Computed values

compound, space group, system, method, remark, surface energy [J/m2], measured
(100) ZrCuInBi surface, No. 129, slab thickness = 6.3 Å, MACE-MPA-0 (machine-learned potential), -, 0.7, -
Ga2PSb, P3m1, "(11-20) surface, 6.1 Å film", DFT-r2SCAN, -, 0.5, -
(100) LuCoMnSi2 surface, No. 119, slab thickness = 5.8 Å, DFT-PBE, -, 2.1, -
(11-20) Si2CGe surface, No. 160, slab thickness = 3.4 Å, DFT-PBE, -, 0.4, -
(110) CsTlClI surface, No. 99, slab thickness = 7.0 Å, DFT (LDA), doubtful: it includes the strain energy of another functional's geometry, 0.1, -
white tin (Sn), -, "(001)-oriented surface, slab thickness = 12.1 Å", MACE-MPA-0 (machine-learned potential), -, 0.4, "Sn (I41/amd): mean surface energy 0.685 J/m² (solid-vapour, at the melting point)"
(101) CuAl2-type Ta2Ni surface, -, slab thickness = 9.6 Å, optB88-vdW, doubtful: it includes the strain energy of another functional's geometry, 3.0, -
(001) Fe2Mn surface, No. 139, slab thickness = 15.9 Å, DFT-r2SCAN, doubtful: it includes the strain energy of another functional's geometry, 1.2, -
(11-20) GaAlNP surface, No. 160, slab thickness = 7.1 Å, DFT-PBE, -, 0.5, -
(100) HfZr5N6 surface, No. 12, slab thickness = 6.9 Å, DFT-r2SCAN, doubtful: it includes the strain energy of another functional's geometry, 1.6, -
(100) SrPdZnSi2 surface, No. 119, slab thickness = 8.5 Å, PET-OMat-S (machine-learned potential), -, 0.9, -
(111) fcc Cu surface, -, slab thickness = 16.8 Å, revPBE, doubtful: it includes the strain energy of another functional's geometry, 1.1, "Cu (fcc, Fm-3m): mean surface energy 1.7 J/m²"
(11-20) Al3PAs2 surface, No. 156, slab thickness = 4.0 Å, DFT-PBE, -, 0.6, -
Be3ZnS2Te2, R3m, "(11-20) surface, 5.8 Å film", DFT-PBE, -, 0.4, -
orthorhombic tridymite (SiO2), No. 20, "(110)-oriented surface, slab thickness = 8.7 Å", DFT-PBEsol, -, 1.1, SiO2 (amorphous): mean surface energy 0.27 J/m² (surface enthalpy)
(11-20) BiSb surface, No. 160, slab thickness = 8.9 Å, PET-MAD-S 1.6 (machine-learned potential), -, 0.4, -
(110) Fe2Co3Al surface, No. 123, slab thickness = 4.0 Å, EAM (force field), -, 1.7, -
(0001) dhcp Al surface, -, slab thickness = 7.1 Å, EAM (force field), -, 0.9, Al (Fm-3m): mean surface energy 0.98 J/m²
(11-20) wurtzite ZnTe surface, -, slab thickness = 8.6 Å, PET-MAD-S 1.6 (machine-learned potential), -, 0.3, "ZnTe (F-43m): surface energy 0.56 J/m² ((110) face, fracture energy, fracture experiments)"
(0001) hcp Pb surface, -, slab thickness = 8.8 Å, DFT-PBEsol, doubtful: it includes the strain energy of another functional's geometry, 0.5, "Pb (Fm-3m): mean surface energy 0.62 J/m² (high temperature, near melting point)"
(001) Li2HOI surface, No. 62, slab thickness = 13.0 Å, DFT-PBEsol, -, 0.2, -
SnGe, P63/mmc, "(10-10) surface, 14.2 Å film", DFT-r2SCAN, doubtful: it includes the strain energy of another functional's geometry, 0.5, -
(100) GeSi2C2Sn surface, No. 119, slab thickness = 3.5 Å, DFT-r2SCAN, -, 0.9, -
(10-10) GaSe surface, No. 194, slab thickness = 16.3 Å, DFT-PBE, -, 0.3, -
Ge2SiC3, Cm, "(010) surface, 8.0 Å film", SCAN, doubtful: it includes the strain energy of another functional's geometry, 1.5, -
(100) MgZnO2 surface, No. 31, slab thickness = 8.3 Å, DFT-PBE, -, 1.1, -
Pt3Au, C2/c, "(001) surface, 9.1 Å film", MACE-MPA-0 (machine-learned potential), -, 1.3, -
Cu2SeBr, R3m, "(11-20) surface, 7.7 Å film", DFT-PBEsol, -, 0.3, -
(110) beta-CoGa surface, -, slab thickness = 12.2 Å, DFT-PBEsol, doubtful: it includes the strain energy of another functional's geometry, 1.8, -
(010) ZrRuSi2 surface, No. 26, slab thickness = 7.1 Å, PET-OMat-S (machine-learned potential), doubtful: the cell isn't fully relaxed, 2.1, -
(11-20) MnBi surface, No. 194, slab thickness = 8.3 Å, CHGNet 0.3.0 (machine-learned potential), -, 0.5, -
γ-MoC, P-6m2, "(11-20) surface, 5.8 Å film", DFT-r2SCAN, doubtful: it includes the strain energy of another functional's geometry, 3.5, -